At the r²SCAN+rVV10 level, the reaction Ga(CH3)3(g) → Ga(CH3)2* + CH3* (dissociative adsorption; Ga(CH3)2 goes to the N rest atom and CH3 to the Al adatom) at an adatom and the nearest rest atom (bare Al and bare N) on clean (2×2)-reconstructed AlN(000-1) with aluminum adatoms (cell cross-section 1.00 nm² parallel to the surface) shows a formed Ga-N bond length in the final state (FS) of 1.88 Å and a formed C-Al bond length in the final state (FS) of 1.95 Å.
At the r²SCAN+rVV10 level, the reaction OH* + N2H4 → NHNH2* + H2O (surface group's replacement) on a-InGaZnO4 slab with a surface OH concentration of 6.9 per nm² (calculated in a cell of 1.16 square nanometers) (remark: one patch of a glass that a learned potential made) shows an equilibrium length of the product's newly created Ga-N bond of 1.88 Å.
At the r²SCAN+rVV10 level, the reaction Ga(CH3)3(g) → Ga(CH3)2* + CH3* (dissociative adsorption; Ga(CH3)2 goes to the N atom and CH3 to the In atom) at two bonded surface atoms (bare In and bare N) on clean InN (10-10) (cell cross-section 1.61 nm² parallel to the surface) shows a formed Ga-N bond length in the final state (FS) of 1.88 Å and a formed C-In bond length in the final state (FS) of 2.17 Å.
At the r²SCAN+rVV10 level, the reaction N-H* + GaEt3 → N-GaEt2* + C2H6 (first ligand exchange) on β-Si3N4(0001), surface coverage 6.0 NH2 nm⁻² and 6.0 NH nm⁻² (cell cross-section 1.50 nm² parallel to the surface) shows a formed Ga-N bond length in the final state (FS) of 1.83 Å.